Calculated properties

compound & space group & system & method & maximum spin magnetic moment on a single atom [μB] \\
\hline
Fe$_2$Co$_3$Ge & P-3m1, No. 164 & - & LDA & 2.634 \\
In8P3As5 & R3m & neutral As vacancy (site 5 of 5), 48-atom cell & r²SCAN0 & 0.107 \\